nickel thiophosphate (NiPS3) in C2/m, +1% biaxial strain in (001), no Poisson relaxation / SCAN / magnetic moment 0.00 μB/atom
1T-chromium diselenide, +1.5% biaxial strain in (0001), no Poisson relaxation / r2SCAN meta-GGA / density of states within about 0.2 eV of the Fermi level 0.496 states/eV per atom / mean Fermi velocity 4.691 10⁵ m/s / spin polarisation near the Fermi level 50.41 % / largest spin moment on one atom 2.878 μB
Li3CaGaTe4 in P-43m / DFT (PBEsol) / volume 29.2 Å³/atom
In2GaAl2P5 in R3m, +3.6% uniaxial strain parallel to [1-100] / DFT (PBEsol) / lowest optical phonon at the zone centre (negative if imaginary) 41.59 cm⁻¹
NbFe3 in Fm-3m / r2SCAN meta-GGA (remark: without LO-TO splitting) / highest zone-center phonon 265 cm-1
TaWMo2P4 in Pmm2 / RPBE / calculated band gap 0.00 eV
In5GaAs6 in P-4m2, 1.5 GPa / optB88-vdW (remark: without LO-TO splitting) / highest zone-center phonon 251 cm-1
HfZn2 in Fd-3m, on the lattice of HfCo2 / DFT (PBEsol) (remark: doubtful) / Poisson's ratio (Hill average) 0.321
BaYCu2O5 in P4/mmm, -1.5% isotropic strain within the (001) plane / PET-OMAD-S (machine-learned potential) / energy relative to the unstrained cell 5.906 meV/atom / mean in-plane stress, positive in tension -5.277 GPa
KLaSn2O6 in P4/mmm, 10 GPa / DFT (PBE) / volume 13.0 Å³/atom
In4GaAlN6 in Cm, -1.2% uniaxial strain along [100] / HSE06@PBE / calculated smallest direct gap 1.592 eV
Y2GeSiO7 in Cm, -1.5% uniaxial strain parallel to [001] / DFT (PBE) / energy relative to the unstrained cell 1.127 meV/atom / uniaxial stress, positive in tension -1.621 GPa